DFT results

compound	system	theory	remark	result
AlGaAs$_{2}$(110)/hafnium disilicide interface	-	r²SCAN with HSE06 band edges	this method failed a lab check: a barrier's change between two contacts on one III–V crystal; this method failed a lab check: a barrier's change between two nitrides or other such compounds on Si or Ge	electron Schottky barrier 0.62 eV; hole Schottky barrier 1.12 eV
As_Ge at the Al(001)/Ge(001) interface	1.55×10¹⁴ per cm²	r2SCAN	an idealized interface; this method failed its lab check	electron Schottky barrier height 0.14 eV; p-type Schottky barrier height 0.21 eV
P in place of Si at the interface of TiSi(001) on Si(111)	0.49×10¹⁴ per cm²	r2SCAN	the contact is strongly strained; an idealized interface; this method failed its lab check	segregation energy from bulk Si -1.34 eV; impurity segregation energy (interface minus bulk TiSi) -0.58 eV
Cd$_{2}$SeTe(001)/rhodium monoarsenide interface	-	r2SCAN	-	γ$_{int}$ 0.90 J/m²
R3m barium titanate (11$\bar{2}$0) deposited on P4$_{1}$2$_{1}$2 MgAs$_{4}$(100)	-	r²SCAN+rVV10	-	work of interfacial separation 0.83 J/m²; closest atomic contact across the interface 1.86 angstrom
gallium arsenide/In$_{0.25}$Al$_{0.75}$As$_{0.4375}$P$_{0.5625}$ heterostructure, pseudomorphic on GaAs(001)	-	HSE06 + SOC	-	CBM of In$_{0.25}$Al$_{0.75}$As$_{0.4375}$P$_{0.5625}$ relative to GaAs 0.067 eV; VBM of GaAs relative to In$_{0.25}$Al$_{0.75}$As$_{0.4375}$P$_{0.5625}$ 0.646 eV; calculated energy gap of GaAs 1.304 eV; calculated energy gap of In$_{0.25}$Al$_{0.75}$As$_{0.4375}$P$_{0.5625}$ 2.017 eV
R$\bar{3}$m cesium oxide (0001) deposited on P$\bar{1}$ In$_{4}$Sn$_{3}$O$_{12}$(001)	-	r²SCAN+rVV10	-	work of interfacial separation 0.57 J/m²; closest atomic contact across the interface 2.98 angstrom; interface dipole Δ -3.02 eV
rhodium(111)–α-MoB-type tungsten monoboride (110) interface	-	r²SCAN+rVV10	this method failed its lab check	work of separation (WoS) 4.61 J/m²; min(W$_{sep}$, 2γ_metal) 4.61 J/m²; Young contact angle θ$_{Y}$ 43 degrees
4H-SiC(0001)/lanthanum monoselenide interface	-	r2SCAN	-	γ$_{int}$ 2.06 J/m²
β-Al1.25In0.5Ga0.25O3/β-Ga2O3 on β-Al1.25In0.5Ga0.25O3(001)	-	a dielectric-dependent hybrid + SOC	this method failed a lab check: barrier for holes	VBM of β-Al$_{1.25}$In$_{0.5}$Ga$_{0.25}$O$_{3}$ relative to β-Ga$_{2}$O$_{3}$ -0.176 eV
aluminum nitride (10$\bar{1}$0)/rhodium interface	-	r²SCAN with HSE06 band edges	this method failed its lab check	electron Schottky barrier 3.08 eV; hole Schottky barrier 2.53 eV
F$\bar{4}$3m TmNiSb(110) deposited on I$\bar{4}$2d silver aluminum selenide (101)	-	r²SCAN+rVV10	-	work of interfacial separation 1.54 J/m²; closest atomic contact across the interface 2.40 angstrom; interface dipole Δ -0.81 eV
SmO_x-layered amorphous SiO$_{2}$/largely crystalline HfO$_{2}$ stack at a cation areal density of 10.9×10¹⁴ cm⁻²	-	r²SCAN with HSE06's opening	a learned potential made the glass; this method failed its lab check; 4f levels left out	calculated electronic band gap of the slab model 4.861 eV
I$\bar{4}$2d cadmium silicon arsenide (110) deposited on I4$_{1}$/amd scandium vanadate (101)	-	r²SCAN+rVV10	-	work of interfacial separation 0.55 J/m²; closest atomic contact across the interface 1.73 angstrom; interface dipole Δ 1.05 eV
Cd$_{0.8125}$Zn$_{0.1875}$Se/indium phosphide heterostructure, pseudomorphic on InP(110)	-	HSE06 + SOC	this method failed a lab check: barrier for electrons	CBM of InP relative to Cd0.8125Zn0.1875Se 0.212 eV
amorphous SiO2/largely crystalline HfO2 with an oxide layer of 75% Mg and 25% Ca	-	r2SCAN	a learned potential made the glass	ΔVt -0.391 V; additional thickness 1.641 angstrom; excess energy per cation over the crystalline oxide -0.111 eV